{"formula": "NaHgUBr6", "sg": "P-31c", "xc": "r2SCAN+rVV10", "maximum spin moment within an atomic sphere [μB]": 1.49}